First-principles data

| Compound | Symmetry | System | Method | Ionization energy [eV] |
|---|---|---|---|---|
| (1 0 0) Li₃NbO₄ surface | I4/mmm, tetragonal | 6.1 Å thick film | r2SCAN+D3(BJ) | 6.26 |